formula; space group; system; method; result
MgZrRuRh; F-43m; -; rSCAN; cell volume per atom 16.1 Å3/atom
LiAgZnIn; F-43m; in the PdAgZnIn lattice; HSE06; calculated band gap 0.00 eV